Simulation summary

Calculations on the titanium cobalt selenide Ti4CoSe8 (C2/m) with DFT-PBEsol yield a lowest q = 0 optical phonon frequency ν_opt (minus sign if imaginary) of 106.9 cm⁻¹.

With PET-MAD-S 1.6 (machine-learned potential), we obtain for Y2ScInAs4 (I-4m2) a lowest q = 0 optical phonon frequency ν_opt (minus sign if imaginary) of 16.25 cm⁻¹.